At the DFT (PBEsol) level, the (11-20) surface of KAsF6 (space group R-3) (3.7 Å film) shows a conduction band minimum below the vacuum level of 3.77 eV.

According to HSE06@PBE, a two-dimensional crystal of δ-gallium(II) selenide (3 layers) has a conduction band minimum below the vacuum level of 3.74 eV. In experiments on GaSe (phase not stated), the electron affinity is 3.35 eV.